Calculated properties

monoclinic HfO2 (space group P21/c), vanadium (V, which isn't a vacancy) on Hf's site, charge 0, spin 1/2, about C1 symmetry, nucleus: O with 1 V at 1.84 Å and 2 Hf at 2.14 to 2.18 Å, 1.84 Å from the atom with the most spin by DFT-HSE06 -> principal ¹⁷O hyperfine value (smallest in size) -4.95 MHz, principal ¹⁷O hyperfine value (middle in size) 9.32 MHz, principal ¹⁷O hyperfine value (largest in size) 18.1 MHz, core-polarization part of the isotropic ¹⁷O hyperfine coupling -3.34 MHz
monoclinic zirconia, N–Sc defect pair (N(O)–Sc(Zr)), charge +1, spin 1/2, on the O site with 3 Zr at a mean 2.09 Å, about C1 symmetry, nucleus: O with 2 Zr at 2.03 to 2.12 Å and 1 Sc at 2.12 Å, 2.65 Å from the atom with the most spin by DFT-HSE06 -> principal ¹⁷O hyperfine value (smallest in size) -0.90 MHz, principal ¹⁷O hyperfine value (middle in size) -1.36 MHz, principal ¹⁷O hyperfine value (largest in size) -11.8 MHz, core-polarization part of the isotropic ¹⁷O hyperfine coupling 2.74 MHz
periclase (magnesium oxide), Sc–vacancy defect pair (Sc(Mg)–V(Mg)), charge 0, spin 1/2, about Cs symmetry, nucleus: O with 6 Mg at 2.08 to 2.14 Å, 2.94 Å from the atom with the most spin, mean of 2 alike by DFT-HSE06 (remark: HSE06, which gave the structure, may spread the hole too far) -> principal ¹⁷O hyperfine value (smallest in size) 2.80 MHz, principal ¹⁷O hyperfine value (middle in size) 2.83 MHz, principal ¹⁷O hyperfine value (largest in size) -12.0 MHz, core-polarization part of the isotropic ¹⁷O hyperfine coupling 3.95 MHz